Calculations on the (001) MgNb2S4 surface [Pnnm] (film 6.7 angstroms in thickness) with r²SCAN+rVV10 yield an ionization potential (IP) of 4.21 eV.

Calculations on rhombohedral BiAlO3 [R3c] with GGA-PBEsol yield a computed electronic band gap of 2.79 eV.